DFT results

Task: estimate the rev-vdW-DF2 result for a neutral Sn vacancy in Si2GeSn (Ama2) (32-atom cell).
Answer: calculated E_LUMO − E_HOMO 0.000 eV

Task: estimate the GW (G0W0@PBE) result for ordered Cs₀.₅Rb₀.₅InBr₂ (C2).
Answer: calculated energy gap 3.72 eV

Task: estimate the HSE06 result for a PdIn₂(111) slab (Fm3̄m) (11.0 Å thin film).
Answer: calculated energy gap 0.00 eV

Task: estimate the r2SCAN+rVV10 result for a Zr_Ti center (site 1 of 2) in ordered Hf₀.₂Ti₀.₈Se₁.₆Te₀.₄ (P3̄m1) (1 of 12 replaced).
Answer: ΔE_sub -0.74 eV

Q: What does HSEsol give for Cd₂HgO₃ (Cc) (remark: doubtful: it includes the strain energy of another functional's geometry)?
A: The ΔH_mix relative to HgO (C2/c) and CdO (C2/c) is 31.33 meV atom⁻¹.

Q: What does r2SCAN+SOC give for Ti₂Ag (I4/mmm)?
A: The mean density of states in a window of roughly ±0.4 eV centred on EF is 0.732 states/eV per atom.

Task: estimate the optB88-vdW result for the (100) surface of KCdAs (P4/nmm) (6.8 Å film).
Answer: EA 3.12 eV

Q: What does r2SCAN give for ordered Ga₀.₃₇₅Al₀.₆₂₅P₀.₁₂₅As₀.₈₇₅ (Pm)?
A: The lattice constant a is 9.780 Å, the lattice parameter b is 3.996 Å, the lattice parameter c is 9.783 Å and the lattice angle β of the conventional cell is 109.5 deg.

Q: What does vdW-DF-cx give for a P_O center (site 2 of 4) in ScCu₄In₃O₈ (P2/m) (1 of 16 replaced) (remark: doubtful: it includes the strain energy of another functional's geometry)?
A: The ΔE_sub is 4.74 eV.

Task: estimate the r2SCAN+SOC result for a Ga_N⁰ center in ordered Sc₃.₅Ga₁.₅N (Cmmm) (24-atom simulation cell).
Answer: mean density of states in a window of roughly ±0.4 eV centred on EF 0.581 states/eV per atom

Task: estimate the PBEsol result for a V_C⁰ center in CaLa₂CBi (P4/mmm) (30-atom simulation cell).
Answer: mean density of states in a window of roughly ±0.4 eV centred on EF 0.708 states/eV per atom

Task: estimate the r2SCAN result for Cl substituting for S in MgCd5STe5 (P3m1) (1 in 4).
Answer: lattice constant a 4.574 Å, lattice parameter c 22.24 Å and relative change in mean atomic volume 1.673 %